non-crystalline InGaZnO₄, O atom (bonded to 2 Ga and 1 Zn; 3.68 Å from the defect) at an O vacancy (charge +2; the missing O was bonded to 1 Ga and 2 Zn; nearest metals Zn at 1.9 Å, Ga at 2.1 Å, Zn at 2.6 Å, Zn at 2.8 Å and Zn at 3.3 Å) / r2SCAN (remark: such values missed their lab check; a learned potential made the glass) / quadrupole coupling C_Q of ¹⁷O 3.39 MHz / field-gradient asymmetry η 0.61